Task: estimate the r2SCAN result for interstitial hydrogen in amorphous InGaZnO4 (charge +1, H bonded to an O whose neighbours are Ga at 1.88 Å, Zn at 2.10 Å, Zn at 2.23 Å, next O at 2.3 Å from the H) (remark: a learned potential made the glass; this method's wavenumbers just missed their lab check).
Answer: O-H stretching frequency in the harmonic approximation 3614 1/cm, R_O-H 0.973 angstrom and net charge on H by Bader partitioning 0.60 e